DFT results

Bi₂In₂Sb₂Se₉ (space group C2/m)
functional: PET-OMAD-S (machine-learned potential)
remark: doubtful: it includes the strain energy of another functional's geometry
energy of formation: -0.37 eV per atom